DFT results

- monoclinic UZr2F12 (C2/m): r2SCAN+U U-projected spin moment magnitude from a calculation with spin-orbit coupling 1.62 Bohr magnetons